Crystal  Space group  Functional  Volume [A^3/atom]
LaAlTe3  I-4m2  PBE+D3(BJ)  36.4